First-principles data

When the Au_{Ag}^× defect (site 1 of 2) in Au12Ag3Ga (P4/mmm) (32-site supercell) is calculated with r²SCAN+D3(BJ)+SOC, the near-Fermi-level density of states (DOS, window half-width ≈ 0.4 eV) is 0.313 states/eV per atom.
We ran LDA on CsRbK2PdPtTe4 (P1) (remark: doubtful: it includes the strain energy of another functional's geometry) and found that its mixing energy relative to CsRbK2Pt2Te4 and CsRbK2Pd2Te4 in the C2 structure is 1.435 meV per atom.
We ran MACE-MPA-0 (machine-learned potential) on the Cd_{Al} defect in Ag4Cu3Al (P3m1) (1 in every 4 substituted) and found that its substitution energy E_sub is 0.4 eV.
When the (001) facet of SrMgGe3 (Cmcm) (4.0 Å slab) is calculated with HSE06 (remark: doubtful), the near-Fermi-level density of states (DOS, window half-width ≈ 0.2 eV) is 0.311 states/eV per atom.
When Na3InCl6 (R3) is calculated with N12, the theoretical largest gap near E_F is 3.723 eV and the theoretical gap between the highest occupied and lowest unoccupied levels is 3.723 eV.
We ran r2SCAN on In4NPAs2 (Pmm2) and found that its average volume per atom is 24 Å³ per atom.
We ran HSE06 on the (10-10) facet of TaWGe (P-62m) (18.3 Å slab) and found that its near-Fermi-level density of states (DOS, window half-width ≈ 0.2 eV) is 0.341 states/eV per atom.
We ran PBEsol on the Sn_{Bi} defect (site 2 of 2) in CaBi2ZrO6 (R3) (1 in every 8 substituted) and found that its theoretical largest gap near E_F is 1.532 eV and its theoretical gap between the highest occupied and lowest unoccupied levels is 0.289 eV.